Within LDA, tetragonal SbFeO3 (space group P4mm) is found to have a mean electron effective mass of 2.90 electron masses.

Within GGA-PBEsol, InGa3P3As (space group Cm) (-1% biaxial strain in the (001) plane) is found to have a mean electron effective mass of 0.09 electron masses.